With HSE06-D3(BJ)//r2SCAN+rVV10, we obtain for the reaction O-SbI2* + H2O → O-SbI(OH)* + HI (co-reactant's ligand exchange; following O-H* + SbI3 → O-SbI2* + HI; the grafted Sb is bonded to one O of the surface) on alpha-cristobalite SiO₂ (101) surface, single silanol coverage 4.9 /nm² (1.63 nm² cell) (remark: not checked against measurements) a reactant adsorption energy (negative if bound) of -0.72 eV, an E(separated products) − E(separated reactants) of 0.76 eV, an energy of reaction from isolated reactants to adsorbed products, before any product desorbs of 0.41 eV and an energy of desorption of the gaseous product of 0.35 eV.